First-principles data

cubic CaPb₃F₈ (Pm3̄m); PBEsol, harmonic; softest optical mode frequency at q = 0 in GGA-PBEsol (negative if unstable): 57 cm-1; highest zone-centre vibrational frequency in PBEsol neglecting LO–TO splitting: 345 cm-1; PBEsol frequency of the softest cell-doubling mode (negative values denote imaginary modes): 44 cm-1; PBEsol frequency of the most unstable phonon mode (negative, or 0 if no mode is unstable): 0 cm-1; maximum lattice vibrational frequency at the PBEsol level: 358 cm-1; average phonon frequency (PBEsol): 173 cm-1
PtZrSe4 (P-3m1); r2SCAN+rVV10; V/N: 23.5 Å^3/atom
orthorhombic Mo₃Se₂S₄ (Amm2); an independent-particle absorption spectrum (r2SCAN+rVV10, shifted to HSE06's gap); optical anisotropy Δn (589 nm): 1.949; index of refraction at 589 nm: 4.29; theoretical energy of the absorption threshold above the fundamental gap: 0.26 eV
1T-TiS2 (P-3m1); vdW-DF3-opt2; exfoliation energy: 26.0 meV/Å²
cubic LiRu₂As (Fm3̄m); r2SCAN; optical transmission window width above the lowest-energy plasmon: 0.00 eV; hyperbolic window width ΔE: 0.00 eV; C* (CIE L*C*h): 19; lightness index L*: 66; CIELAB red–green component: -4; b* color value (+ yellow, − blue): -18
rhombohedral BaGeF₆ (R3̄m); r2SCAN+rVV10; formation energy from the elements: -3.42 eV atom⁻¹
3R-ZrCl₂, temperature: 600, carriers: holes, doping: 20; r2SCAN; high-frequency dielectric constant ε_∞ used in the AMSET calculation: 8.8
orthorhombic BaCdTe₂ (Pnma); r2SCAN; D_calc: 5.54 g/cc; formation energy with respect to competing phases: 48 meV atom⁻¹; cohesive energy per atom: 3.21 eV atom⁻¹
tetragonal Rb₄PdS (I4₁/amd); r2SCAN+rVV10; net magnetic moment μ: 0.00 μB per atom
rhombohedral BaTiO₃; r2SCAN+rVV10 with independent particles and HSE06's gap; ion-clamped dielectric constant within the independent-particle approximation (IPA): 4.97; Abbe number V_d: 22.0; polarization-dependent absorption edge shift: 0.04 eV; maximum theoretical power conversion efficiency (PCE) of a solar absorber layer 500 nm thick: 0.0 %; optical absorption coefficient α at 589 nm: 0.00 per μm [expt.: BaTiO3 (P4mm): electronic permittivity 5.8 (square of refractive index)]
TiNb2GeC2 (P63/mmc); r2SCAN; V/N: 12.9 Å^3/atom
NaAcSb2Se (P21/m); r2SCAN+rVV10; formation energy from the elements: -1.22 eV atom⁻¹
tetragonal NaMn₂SbSe (I4mm); r2SCAN; largest atom-resolved magnetic moment: 4.05 μB; μ_0M: 0.00 T; magnetic energy difference ΔE = E_other − E_FM (lowest-energy other order): -390 meV per magnetic atom
Th2PtSi3 (Imm2); r2SCAN; formation energy from the elements: -1.04 eV atom⁻¹
rhombohedral LaNi₂Ge (R3̄m); r2SCAN; electrical resistivity of a square nanowire 8 nm wide at 300 K (r2SCAN): 22.7 μΩ·cm
tetragonal LaOF; r2SCAN; D_calc: 5.97 g/cc; formation energy with respect to competing phases: -58 meV atom⁻¹; cohesive energy per atom: 6.71 eV atom⁻¹ [expt.: LaOF (CaF2 type, Fm-3m): density 6 g/cm³ (X-ray density from lattice constants, X-ray diffraction)]
tetragonal NaPt₂In (I4/mmm); r2SCAN; formation energy from the elements: -0.42 eV atom⁻¹
Hf4TiSi3O16 (Cm); r2SCAN+rVV10; V/N: 11.1 Å^3/atom
orthorhombic TlF (Pbcm); r2SCAN; electron effective mass: 0.40 m_0
cubic Pd₆Tl₂B (Fm3̄m), wavelength: 633, thickness: 10; PBEsol, from the optical spectrum; plasma frequency of the conduction electrons: 4.04 eV
HgTl2Sb (P4/nmm); r2SCAN; V/N: 29.2 Å^3/atom
hexagonal Ba₄OCl₆ (P6₃mc); r2SCAN+rVV10; static dielectric constant ε_0: 7.6
LiSnN (P63mc); r2SCAN+rVV10 (remark: without LO-TO splitting); highest phonon wavenumber at q = 0 (without LO–TO splitting): 556 cm-1
monoclinic Zn₃PIBr₂ (Pm); HSE06; theoretical min. direct gap: 2.83 eV
cubic RuRhAl₂ (Fm3̄m); r2SCAN; V/N: 13.2 Å^3/atom
rhombohedral ZnInGaO₄ (R3m); r2SCAN; formation energy from the elements: -1.88 eV atom⁻¹
L12 ZrRh₃; PBEsol; superconducting coherence length in the clean limit: 1697 nm; λ × mean-squared phonon energy: 156 meV²; λ_L (clean limit): 38 nm; electron-phonon-coupling-weighted log-average phonon energy: 19.1 meV
NaY3SiS7 (P63); HSE06; theoretical min. direct gap: 3.30 eV
orthorhombic YRu₂B₂ (Fddd); PBEsol; PBEsol orientation-averaged coefficient of linear thermal expansion α at 300 K in the full quasiharmonic approximation: 5.1 ×10⁻⁶ K⁻¹; proportion of the positive thermal expansion contribution cancelled by negative-Grüneisen phonons at 300 K in PBEsol: 4 %
rhombohedral LiReCo₃P₁₂ (R3̄); r2SCAN; net magnetic moment μ: 0.00 μB per atom
cubic Zr₂CoCu (Fm3̄m); r2SCAN; hyperbolic window width ΔE: 0.00 eV; C* (CIE L*C*h): 5; lightness index L*: 73; CIELAB red–green component: 3; b* color value (+ yellow, − blue): 4; minimum plasma energy over polarizations: 4.64 eV
hexagonal TiSn (P6/mmm); r2SCAN; D_calc: 6.10 g/cc; cohesive energy per atom: 4.27 eV atom⁻¹; DOS at E_F: 0.43 per eV per atom